First-principles data

transition-state theory on RPBE//r²SCAN+rVV10 run on hydrogen-terminated 4H-SiC(0001) with one Si-H bond per top-layer Si atom, etch step (*C)3SiH + CF3(g) → (*C)3Si• + CHF3(g) (CF3• taking H), 0.98 nm² cell (remark: r2SCAN+rVV10 missed its lab check on barriers; on the hexagonally stacked one of this polytype's two terraces; semilocal DFT tends to lower or remove radicals' barriers) finished: log10 of the rate of crossing the barrier in s⁻¹ (from the gas at 1 Torr, per free site, 25 °C) = -0.8, log10 of the rate of crossing the barrier in s⁻¹ (from the gas at 1 Torr, per free site, 250 °C) = 0.7, log10 of the rate of crossing the barrier in s⁻¹ (from the gas at 1 Torr, per free site, 600 °C) = 1.7